DFT results

MgCdZn2Se4 (Pm, no. 6)
functional: PBE
mean electron mass: 0.11 electron masses

cubic perovskite strontium titanate
functional: rSCAN
mean electron mass: 0.62 electron masses
expt.: electron mass = 1.3 m_e (density-of-states, degenerate n-type, Schottky barrier tunnelling)